r2SCAN meta-GGA gives NiCu5 (P4/mmm) a volume of 11.3 Å³/atom.
PBE+D3 predicts that Al2AsSb (P3m1) (-1% uniaxial strain along [1-100]) has a hole mass (harmonic mean over directions) of 0.243 m_e, an energy relative to the unstrained cell of 0.747 meV/atom and a uniaxial stress, positive in tension of -0.895 GPa.